bare C54-TiSi<sub>2</sub>(001) vs. a-HfO<sub>2</sub> (6.7 OH/nm²), initial uptake of MoO2Cl2 after the inhibitor acetylacetone (enol) (100 Pa; a full layer wherever it stays), P<sub>prec</sub> = 10 Pa / transition-state theory on r2SCAN+rVV10 (no better than guessing on published processes) (remark: this method missed its lab check on sticking probabilities; first steps on ideal surfaces, not a film's selectivity; one patch of a glass that a learned potential made; the slab has a lower form; this approach missed its lab check on selectivity; uptake on HfO2 is rough; uptake on TiSi2(001) is rough) / decimal log of the ratio of uptake rates on TiSi<sub>2</sub>(001) and on HfO<sub>2</sub> at 250 °C 6.3